compound	system	functional	remark	result
amorphous SiO2 with 4.1 OH per nm²	reaction O-H* + AlHMe2 → O-AlHMe* + CH4 (AlHMe2 = hydridodimethylaluminium), 1.45 nm² cell	HSE06-D3(BJ)//r2SCAN+rVV10	not checked against measurements; one patch of a glass that a learned potential made; the gaseous product is hardly bound there; the slab has a lower form	reaction energy (from the separated reactants to the adsorbed products) -2.05 eV
clean W(110)	reaction MoCl5 → MoCl4* + Cl* at a full inhibitor layer of phenol (bound by phenol → C6H5O* + ½ H2; 2.7 per nm²), 1.48 nm² cell	optB88-vdW//r2SCAN+rVV10	not checked against measurements; other bonds change too; the inhibitors move aside, over an unknown barrier	reaction energy (from the separated reactants to the adsorbed products) -1.60 eV
clean TiN(100) surface	reaction MoCl5 → MoCl4* + Cl* at a full inhibitor layer of benzoic acid (bound by PhCOOH → C7H5O2* + ½ H2; 5.6 per nm²), 1.78 nm² cell	optB88-vdW//r2SCAN+rVV10	not checked against measurements; a surface atom is drawn up, over an unknown barrier; from a constrained structure, not a true saddle; the adsorbed precursor is ionized, so this holds only at about one per cell	activation barrier (from the adsorbed state) 6.16 eV
amorphous HfO2 with 6.7×10¹⁴ OH/cm²	reaction O-H* + LaCp3 → O-La(C5H5)2* + CpH (LaCp3 = tris(cyclopentadienyl)lanthanum) at a full inhibitor layer of aniline (bound by aniline + OH* → C6H6N* + H2O; 4.2 per nm²), 1.19 nm² cell, gas at 10 Pa	transition-state theory on r2SCAN+rVV10	not checked against measurements; a surface atom is drawn up, over an unknown barrier; an unconfirmed saddle; one patch of a glass that a learned potential made; with estimated vibrations	log10 of the prefactor of the reaction from the adsorbed state in s⁻¹ (250 °C) 11.5; log10 of the rate constant of the reaction from the adsorbed state in s⁻¹ (250 °C) -15.5
Ru(0001) surface with a full monolayer of hydrogen adsorbed at fcc sites	reaction Hf(MeCp)2Me(OMe) → C14H19HfO* + H* (by C-H scission; Hf(MeCp)2Me(OMe) = methoxo(methyl)bis(methylcyclopentadienyl)hafnium), 1.01 nm² cell	optB88-vdW//r2SCAN+rVV10	r2SCAN+rVV10 missed its lab check on barriers; crowded by its periodic images	activation barrier (from the adsorbed state) 1.70 eV
clean Co(0001)	reaction HfCp2Cl2 → C10H9Cl2Hf* + H* (by C-H scission; HfCp2Cl2 = dichlorobis(cyclopentadienyl)hafnium), 0.84 nm² cell	optB88-vdW//r2SCAN+rVV10	not checked against measurements	reaction energy (from the separated reactants to the adsorbed products, with the surface annealed) -1.58 eV
clean Cu(111)	HfCl4 adsorbed on a full inhibitor layer of diethyl disulfide (bound by Et2S2 → 2 C2H5S*; 2.7 per nm²), less one molecule per cell,, 1.48 nm² cell	rev-vdW-DF2//r2SCAN+rVV10	not checked against measurements; the inhibitors move aside, over an unknown barrier; the reference layer relaxed to a lower form	molecular adsorption energy (negative if bound) -1.53 eV
Si(100)-(2×1), with one H on each dimer atom	bis(acetylacetonato)dicarbonylruthenium adsorbed, 2.36 nm² cell	r2SCAN+rVV10	-	shortest distance from the molecule's O to the surface's Si 3.22 Å
amorphous WO3 with 4.1 OH per nm² (a model of tungsten's native oxide), carrying the product of O-H* + MoCp2H2 → O-MoH2(C5H5)* + CpH	reaction MoH2(C5H5)* + H2 → MoH3(C5H5)* + H* (with that H on an atom that held the fragment), 1.46 nm² cell	optB88-vdW//r2SCAN+rVV10	not checked against measurements; its electronic state is in doubt; one patch of a glass that a learned potential made	reaction energy (from the separated reactants to the adsorbed products, with the surface annealed) -0.19 eV
amorphous Si3N4 with F and NH surface densities of 4.3 and 4.3 nm⁻², respectively	tetrakis(tert-butoxo)hafnium adsorbed, 1.16 nm² cell	transition-state theory on r2SCAN+rVV10	not checked against measurements; crowded by its periodic images; one patch of a glass that a learned potential made; the slab has a lower form	Arrhenius activation energy of molecular desorption (250 °C) 1.15 eV; log10 of the prefactor of molecular desorption in s⁻¹ (250 °C) 20.6; log10 of the rate constant of molecular desorption in s⁻¹ (150 °C) 6.9; log10 of the rate constant of molecular desorption in s⁻¹ (250 °C) 9.5; log10 of the rate constant of molecular desorption in s⁻¹ (350 °C) 11.3; log10 of the rate constant of molecular desorption in s⁻¹ (450 °C) 12.6
bare cubic TaN(100), distorted	reaction hexyne → C6H9* + H* (by C-H scission, with the H going to the surface's N; hexyne = 3-hexyne), 1.54 nm² cell	rev-vdW-DF2//r2SCAN+rVV10	r2SCAN+rVV10 missed its lab check on barriers; a structure isn't fully relaxed; its electronic state is in doubt; the ideal slab's distortion is peculiar to this cell	activation barrier (from the adsorbed state) 1.43 eV; transition-state energy (relative to the separated reactants) -0.63 eV
bare NiSi(010), in the setting Pnma, whose b is the shortest axis	tricarbonyl(trimethylenemethane)ruthenium adsorbed on a full inhibitor layer of butanethiol (bound by BuSH → C4H9S* + H*; 4.4 per nm²), less one molecule per cell,, 1.13 nm² cell	optB88-vdW//r2SCAN+rVV10	not checked against measurements; a better pose may have been missed; includes a rearrangement of the surface; the reference layer relaxed to a lower form; the slab has a lower form	molecular adsorption energy (negative if bound) -0.37 eV
amorphous MoO3 with 4.1 OH per nm² (a model of molybdenum's native oxide), carrying the product of Ru(cymene)(chd) → Ru(cymene)* + chd	reaction Ru(cymene)* + H2 → Ru(H2)* + cymene, 1.46 nm² cell	optB88-vdW//r2SCAN+rVV10	not checked against measurements; a structure isn't fully relaxed; its electronic state is in doubt; one patch of a glass that a learned potential made; the precursor's own reaction is doubtful	reaction energy (from the separated reactants to the separated products) 1.60 eV
OH-terminated 4H-SiC(0001) (one OH per surface Si atom)	reaction O-H* + Ru(PhEt)(Et-chd) → O-Ru(PhEt)(Et-chd·H)* (Ru(PhEt)(Et-chd) = (1-ethyl-1,4-cyclohexadiene)(ethylbenzene)ruthenium), 0.98 nm² cell	rev-vdW-DF2//r2SCAN+rVV10	r2SCAN+rVV10 missed its lab check on barriers; a lower path may exist; crowded by its periodic images; on the hexagonally stacked one of this polytype's two terraces	activation barrier (from the adsorbed state) 2.02 eV; transition-state energy (relative to the separated reactants) 1.24 eV
amorphous Al2O3 with 7.2×10¹⁴ OH/cm²	MoCl5 adsorbed on a full inhibitor layer of trimethoxy(phenyl)silane (bound by SiPh(OMe)3 + H* → SiC8H11O2* + CH4O; 1.8 per nm²), less one molecule per cell,, 1.11 nm² cell	optB88-vdW//r2SCAN+rVV10	not checked against measurements; one patch of a glass that a learned potential made; the slab has a lower form	molecular adsorption energy (negative if bound) -1.73 eV
amorphous TiO2 carrying chemisorbed O-Mo(PhEt)(PhEt·H)* (from Mo(PhEt)2 + O-H*, H added to one PhEt), 4.1 OH per nm²	reaction Mo(PhEt)(PhEt·H)* + H2 → MoH(PhEt)(PhEt·H)* + H* (with that H on an atom that held the fragment), 1.46 nm² cell	r2SCAN+rVV10	not checked against measurements; a product has no bond to the surface, and might desorb; one patch of a glass that a learned potential made; other bonds change too; the precursor's own reaction is doubtful	reaction energy (from the separated reactants to the adsorbed products) 0.04 eV